Computed values

Q: What does optB86b-vdW give for a parallel bilayer of boron phosphide on WS2 in AbA Ab stacking (sites lettered from the bottom, anions in capitals, strained to a common lattice) (remark: not checked against measurements; sensitive to the choice of valence shells)?
A: The energy relative to AbA Bc stacking is 44.77 meV per unit cell and the interlayer spacing between the facing atomic planes is 3.612 Å.